Simulation summary

Compound & Symmetry & Functional & Remark & ΔH_mix relative to Cs2InBiCl6 (Fm-3m) and Cs2InBiBr6 (Fm-3m) [meV atom⁻¹] \\
\hline
Cs2InBiBrCl5 & I4mm & PBE+D3(BJ) & doubtful: it includes the strain energy of another functional's geometry & 2.864 \\